Calculated properties

| Formula | Symmetry | System | Method | Remark | Perpendicular strain ε⊥ along the (110) normal [%] |
|---|---|---|---|---|---|
| Sc2AlN3 | I4/mmm, #139 | (110) in-plane biaxial strain of +2.4% | PBE | - | -1.412 |
| ordered Ba0.5Sr0.5HfO3 | P4/mmm, #123 | (110) in-plane biaxial strain of +1.6% | PBEsol | - | -1.063 |
| NaAlSi | P4/nmm, #129 | (110) in-plane biaxial strain of +0.5% | PBE | - | -0.364 |
| TeSe2 | P43212, #96 | (110) in-plane biaxial strain of +1% | PBE | - | -0.334 |
| alpha-MoSi2 | I4/mmm | -2% biaxial strain in the (110) plane | PBE | - | 0.702 |
| bct tin | I4/mmm, #139 | (110) in-plane biaxial strain of -1.2% | r2SCAN | - | 1.439 |
| BaPbTi2O6 | I4mm, #107 | (110) in-plane biaxial strain of +1% | PBE | - | -0.816 |
| ordered BaZr0.5Ti0.5O3 | P4/mmm, #123 | (110) in-plane biaxial strain of +1.5% | PBE | - | -0.898 |
| NaAgCl2 | P4/mmm | +0.8% biaxial strain in the (110) plane | PBEsol | - | -0.640 |
| ordered YSc0.5In0.5N2 | I4/mmm, #139 | (110) in-plane biaxial strain of -2% | PBE | - | 1.165 |
| ordered Sn0.5Si0.5O2 | I-4, #82 | (110) in-plane biaxial strain of -0.5% | PBEsol | - | 0.372 |
| CZTS | I-42m, #121 | (110) in-plane biaxial strain of +1.5% | PBEsol | - | -1.184 |
| HfNb2N3 | I4/mmm, #139 | (110) in-plane biaxial strain of +0.5% | r2SCAN | - | -0.198 |
| ordered PbHf0.5Zr0.5O3 | I4mm, #107 | (110) in-plane biaxial strain of +2% | r2SCAN | - | -1.293 |
| MnFeCo6 | P4/mmm, #123 | (110) in-plane biaxial strain of -1.6% | PBEsol | doubtful | 0.838 |
| strontium aluminum tantalate | P4/mmm, #123 | (110) in-plane biaxial strain of +0.75% | r2SCAN | - | -0.445 |